RuCuZn$_2$ (P4/mmm) was studied in DFT (LDA) (remark: without LO-TO splitting), where its maximum zone-center phonon frequency (no LO-TO splitting) equals 286 cm-1.
Zr$_2$N (P$\bar{3}$m1) was studied in hybrid DFT (HSE06) (remark: without LO-TO splitting), where its maximum zone-center phonon frequency (no LO-TO splitting) equals 512 cm-1.